Calculated properties

PBEsol with a finer k-mesh on r²SCAN+rVV10 geometries gives a HfO2(100) thin-film capacitor (tetragonal P42/nmc phase, Ru(0001) electrodes, short-circuited) (8 cation planes thick, clamped to the polar phase's lattice, pseudocubic indices, fourfold axis in the plane along the polar phase's long axis, hcp Ru strained to fit the film, abrupt single-domain model) (remark: the same calculation in HSE06 missed its lab check; the electrode is strained by up to 6.4%; the film's middle turned polar) an electron barrier (mean of both interfaces) of 1.97 eV and a hole barrier (mean of both interfaces) of 2.36 eV.

r²SCAN+rVV10 predicts that a wurtzite Al0.67Sc0.33N(0001) film sandwiched between two Mo(110) electrodes under short-circuit boundary conditions (8 cation planes thick, ordered alloy with zigzag chains of the rarer cation, bcc Mo strained to fit the film, abrupt single-domain model, with W in place of the metal of the electrode's first plane at its top interface, polarized away from the top interface) (remark: the same calculation in HSE06 missed its lab check) has an electron barrier (interface that the polarization points away from) of 1.02 eV, an electron barrier (interface that the polarization points toward) of 1.43 eV, a hole barrier (interface that the polarization points away from) of 2.32 eV and a hole barrier (interface that the polarization points toward) of 1.90 eV.

LDA on r²SCAN+rVV10 geometries gives (001)-oriented polar orthorhombic Hf0.5Zr0.5O2 (space group Pca2_1) between short-circuited titanium-terminated TiN(111) electrodes (t = 8 cation planes, cation-ordered alloy, rock-salt TiN strained to lattice-match the film, sharp single-domain model, P measured from the cubic fluorite phase, Mo substituted for the electrode metal in its first plane at the top interface, P directed away from the top interface) (remark: the same calculation in HSE06 missed its lab check; the film became distorted at an interface) an electron barrier (interface that the polarization points away from) of 1.10 eV, an electron barrier (interface that the polarization points toward) of 0.29 eV, a hole barrier (interface that the polarization points away from) of 2.85 eV and a hole barrier (interface that the polarization points toward) of 3.65 eV.

PBEsol with a finer k-mesh on r²SCAN+rVV10 geometries predicts that a shorted capacitor of tetragonal (P4mm) BaTiO3 (001) between Pt(001) electrodes (17 cation planes thick, ending in BaO, fcc Pt strained to fit the film, abrupt single-domain model, with Ca in place of all the outermost cations at its top interface, polarized away from the top interface) (remark: the same calculation in HSE06 missed its lab check) has an electron barrier (interface that the polarization points away from) of 0.77 eV, an electron barrier (interface that the polarization points toward) of 0.99 eV, a hole barrier (interface that the polarization points away from) of 1.06 eV and a hole barrier (interface that the polarization points toward) of 0.84 eV.

TASK on r²SCAN+rVV10 geometries predicts that ferroelectric orthorhombic (Pca2_1) Hf0.5Zr0.5O2(111) sandwiched between short-circuited Pt(111) electrodes (6 cation planes thick, ordered alloy, fcc Pt strained to fit the film, abrupt single-domain model, polarization counted from cubic fluorite, with 1/2 N added for each outermost cation at its top interface, polarized away from the top interface) (remark: the same calculation in HSE06 missed its lab check; an electrode reconstructed) has an electron barrier (interface that the polarization points away from) of 3.37 eV, an electron barrier (interface that the polarization points toward) of 2.87 eV, a hole barrier (interface that the polarization points away from) of 1.91 eV and a hole barrier (interface that the polarization points toward) of 2.42 eV.

r²SCAN+rVV10 predicts that a shorted capacitor of wurtzite GaN (0001) between RuO2-ended SrRuO3(001) electrodes (8 cation planes thick, cubic perovskite SrRuO3 strained to fit the film, single domain) (remark: the same calculation in HSE06 missed its lab check; an electrode reconstructed; an interface reacted; in GaN, electron barriers came out too high and hole barriers too low) has an electron barrier (interface that the polarization points away from) of 1.63 eV, an electron barrier (interface that the polarization points toward) of 0.41 eV, a hole barrier (interface that the polarization points away from) of 0.70 eV and a hole barrier (interface that the polarization points toward) of 1.93 eV.

RPBE on r²SCAN+rVV10 geometries predicts that a shorted capacitor of tetragonal (P42/nmc) HfO2 (100) between O-ended RuO2(100) electrodes (8 cation planes thick, clamped to the polar phase's lattice, pseudocubic indices, fourfold axis in the plane along the polar phase's long axis, rutile RuO2 strained to fit the film, abrupt single-domain model) (remark: the same calculation in HSE06 missed its lab check; the film's middle turned polar; an electrode reconstructed) has an electron barrier (mean of both interfaces) of 2.85 eV and a hole barrier (mean of both interfaces) of 1.73 eV.

r²SCAN+rVV10 predicts that a polar Pca2_1 Hf0.5Zr0.5O2(111) slab between the (0001) faces of two ruthenium electrodes shorted together (6 cation planes thick, ordered alloy, hcp Ru strained to fit the film, abrupt single-domain model, polarization counted from cubic fluorite, with Zn in place of all the outermost cations and 1 O removed for each outermost cation at its top interface, polarized toward the top interface) (remark: the same calculation in HSE06 missed its lab check) has an electron barrier (interface that the polarization points away from) of 1.85 eV, an electron barrier (interface that the polarization points toward) of 2.61 eV, a hole barrier (interface that the polarization points away from) of 2.73 eV and a hole barrier (interface that the polarization points toward) of 1.97 eV.

RPBE on r²SCAN+rVV10 geometries gives a shorted capacitor of wurtzite Zn0.67Mg0.33O (0001) between B-ended TiB2(0001) electrodes (8 cation planes thick, ordered alloy with zigzag chains of the rarer cation, AlB2-type TiB2 strained to fit the film, abrupt single-domain model) (remark: the same calculation in HSE06 missed its lab check; the electrode is strained by up to 7.3%; an electrode reconstructed; carriers spilled into the film in r2SCAN+rVV10, so barriers and fields reflect a pinned band edge, not the interface) an electron barrier (interface that the polarization points away from) of -1.12 eV, an electron barrier (interface that the polarization points toward) of 1.11 eV, a hole barrier (interface that the polarization points away from) of 2.92 eV and a hole barrier (interface that the polarization points toward) of 0.69 eV.

spin-polarized r²SCAN+rVV10 on geometries relaxed without spin gives (0001)-oriented wurtzite Al0.86Sc0.14N between short-circuited niobium-terminated NbN(111) electrodes (8 cation layers thick, ordered alloy with minority cations in zigzag chains, rock-salt NbN strained to match the film, abrupt interfaces, single domain) (remark: the same calculation in HSE06 missed its lab check) an electron barrier (interface that the polarization points away from) of 1.07 eV, an electron barrier (interface that the polarization points toward) of 2.08 eV, a hole barrier (interface that the polarization points away from) of 2.89 eV and a hole barrier (interface that the polarization points toward) of 1.88 eV.

r²SCAN+rVV10 gives a wurtzite AlN(0001) film sandwiched between two Pt(111) electrodes under short-circuit boundary conditions (8 cation planes thick, fcc Pt strained to fit the film, abrupt single-domain model, with 1 N added for each outermost cation at its top interface, polarized toward the top interface) (remark: the same calculation in HSE06 missed its lab check; an electrode reconstructed) an electron barrier (interface that the polarization points away from) of 3.43 eV, an electron barrier (interface that the polarization points toward) of 2.29 eV, a hole barrier (interface that the polarization points away from) of 1.47 eV and a hole barrier (interface that the polarization points toward) of 2.60 eV.

spin-polarized r²SCAN+rVV10 on geometries relaxed without spin predicts that tetragonal P4mm PbTiO3 (001) grown on a SrO-terminated SrRuO3(001) bottom electrode and capped with an Au(001) top electrode, in short circuit (film 17 cation planes thick, TiO2-terminated, cubic perovskite SrRuO3 and fcc Au both strained to fit the film, abrupt interfaces and a single domain, polarized downward) (remark: the same calculation in HSE06 missed its lab check; the top electrode is strained by up to 5.7%; sensitive to the k-mesh; carriers spilled into the film in r2SCAN+rVV10, so barriers and fields reflect a pinned band edge, not the interface) has an electron barrier (interface that the polarization points away from) of 0.92 eV, an electron barrier (interface that the polarization points toward) of -0.34 eV, a hole barrier (interface that the polarization points away from) of 1.04 eV and a hole barrier (interface that the polarization points toward) of 2.30 eV.

RPBE on r²SCAN+rVV10 geometries predicts that a ZrN(001)/Pca2_1-Hf0.5Zr0.5O2(001)/ZrN(001) capacitor under short-circuit boundary conditions (8-cation-layer ordered-alloy film, NaCl-type ZrN coherently strained to it, single domain, atomically abrupt interfaces, cubic fluorite as the polarization reference) (remark: the same calculation in HSE06 missed its lab check) has an electron barrier (interface that the polarization points away from) of 1.07 eV, an electron barrier (interface that the polarization points toward) of 1.04 eV, a hole barrier (interface that the polarization points away from) of 3.08 eV and a hole barrier (interface that the polarization points toward) of 3.11 eV.

TASK on r²SCAN+rVV10 geometries gives (0001)-oriented wurtzite Al0.67Sc0.33N between short-circuited titanium-terminated TiN(111) electrodes (N = 8 cation planes, zigzag-chain ordered alloy, rock-salt TiN electrodes strained to the film, abrupt, single domain, Ru monolayer in place of the first-plane electrode metal at the top interface, polarization pointing toward the bottom interface) (remark: the same calculation in HSE06 missed its lab check; the electrode is strained by up to 5.6%; an electrode reconstructed) an electron barrier (interface that the polarization points away from) of 2.11 eV, an electron barrier (interface that the polarization points toward) of 2.04 eV, a hole barrier (interface that the polarization points away from) of 1.86 eV and a hole barrier (interface that the polarization points toward) of 1.92 eV.